Q: What does SevenNet-l3i5 (machine-learned potential) give for cubic Ba2ZrTiO6 [Fm-3m]?
A: The formation energy per atom is -3.16 eV/atom.